[G0W0 from r²SCAN (with r²SCAN's spin-orbit coupling added)] SnZnSbP (space group I212121): theoretical smallest direct gap from G0W0 with spin-orbit coupling = 0.32 eV, theoretical difference between the direct and fundamental band gaps (G0W0+SOC) = 0.00 eV
[G0W0 from r²SCAN (with r²SCAN's spin-orbit coupling added)] In3LiAs2S2 (space group P-4m2): theoretical smallest direct gap from G0W0 with spin-orbit coupling = 1.24 eV, theoretical difference between the direct and fundamental band gaps (G0W0+SOC) = 0.00 eV
[G0W0 from r²SCAN (with r²SCAN's spin-orbit coupling added)] TlBS2 (space group R-3m): theoretical smallest direct gap from G0W0 with spin-orbit coupling = 2.81 eV, theoretical difference between the direct and fundamental band gaps (G0W0+SOC) = 0.14 eV
[G0W0 from r²SCAN (with r²SCAN's spin-orbit coupling added)] CsSbI4 (space group C2/c): theoretical smallest direct gap from G0W0 with spin-orbit coupling = 3.22 eV, theoretical difference between the direct and fundamental band gaps (G0W0+SOC) = 0.05 eV
[G0W0 from r²SCAN (with r²SCAN's spin-orbit coupling added)] PbLa2Se4 (space group I-42d): theoretical smallest direct gap from G0W0 with spin-orbit coupling = 2.24 eV, theoretical difference between the direct and fundamental band gaps (G0W0+SOC) = 0.00 eV
[G0W0 from r²SCAN] KSi2P3 (space group C2/c): theoretical smallest direct gap from G0W0 with spin-orbit coupling = 2.08 eV, theoretical difference between the direct and fundamental band gaps (G0W0+SOC) = 0.10 eV
[G0W0 from r²SCAN (with r²SCAN's spin-orbit coupling added)] zinc-blende GaP (space group F-43m): theoretical smallest direct gap from G0W0 with spin-orbit coupling = 2.87 eV, theoretical difference between the direct and fundamental band gaps (G0W0+SOC) = 0.48 eV
[G0W0 from r²SCAN (with r²SCAN's spin-orbit coupling added)] Pb3B2O6 (space group C2/m): theoretical smallest direct gap from G0W0 with spin-orbit coupling = 4.34 eV, theoretical difference between the direct and fundamental band gaps (G0W0+SOC) = 0.17 eV
[G0W0 from r²SCAN] Na2O2·8H2O (space group C2/c): theoretical smallest direct gap from G0W0 with spin-orbit coupling = 7.41 eV, theoretical difference between the direct and fundamental band gaps (G0W0+SOC) = 0.01 eV
[G0W0 from r²SCAN (with r²SCAN's spin-orbit coupling added)] CdGe2I6 (space group P-31m): theoretical smallest direct gap from G0W0 with spin-orbit coupling = 3.17 eV, theoretical difference between the direct and fundamental band gaps (G0W0+SOC) = 0.30 eV
[G0W0 from r²SCAN (with r²SCAN's spin-orbit coupling added)] Hf3GeO8 (space group I-42m): theoretical smallest direct gap from G0W0 with spin-orbit coupling = 7.03 eV, theoretical difference between the direct and fundamental band gaps (G0W0+SOC) = 0.13 eV
[G0W0 from r²SCAN (with r²SCAN's spin-orbit coupling added)] BeZn3Te4 (space group I-42m): theoretical smallest direct gap from G0W0 with spin-orbit coupling = 2.82 eV, theoretical difference between the direct and fundamental band gaps (G0W0+SOC) = 0.00 eV
[G0W0 from r²SCAN] calcite-type magnesium carbonate: theoretical smallest direct gap from G0W0 with spin-orbit coupling = 9.58 eV, theoretical difference between the direct and fundamental band gaps (G0W0+SOC) = 0.44 eV
[G0W0 from r²SCAN (with r²SCAN's spin-orbit coupling added)] Ge2TeS (space group P21/m): theoretical smallest direct gap from G0W0 with spin-orbit coupling = 1.14 eV, theoretical difference between the direct and fundamental band gaps (G0W0+SOC) = 0.21 eV
[G0W0 from r²SCAN (with r²SCAN's spin-orbit coupling added)] Zn5TeSe4 (space group R3m): theoretical smallest direct gap from G0W0 with spin-orbit coupling = 1.51 eV, theoretical difference between the direct and fundamental band gaps (G0W0+SOC) = 0.00 eV
[G0W0 from r²SCAN (with r²SCAN's spin-orbit coupling added)] NbTiSbO6 (space group P-1): theoretical smallest direct gap from G0W0 with spin-orbit coupling = 3.94 eV, theoretical difference between the direct and fundamental band gaps (G0W0+SOC) = 0.00 eV